Crystal, Space group, Functional, Remark, Computed band gap Eg [eV]
Rb2CeUN4, P2/m, HSE, -, 2.5
C2 Ge1 P1 Ta4, "P-6m2, #187", r²SCAN, -, 0.0
Ni2 S1 Se2 Ta1, "P2_1/m, #11", HSE, -, 0.0
BaCuP, Cmcm, HSE, -, 0.4
CsWSbO6, Ima2, HSE, -, 4.4
N2 O1 Zr2, "P1, #1", HSE, -, 2.7
Cu2 Li2 N2 Sr1, "I4_1/amd, #141", HSE, -, 0.9
Cu2 Rb2 S4 Th1, "C2/m, #12", HSE, -, 2.0
C11H15N3OS, "P-1, #2", HSE, -, 3.7
Au2 Mg1, "Cmcm, #63", HSE, -, 0.0
SrCa7Mn6Ti2O20, P1, HSE, -, 0.0
scheelite-type NaTmMo2O8, "I-4, #82", HSE, 4f levels left out, 4.5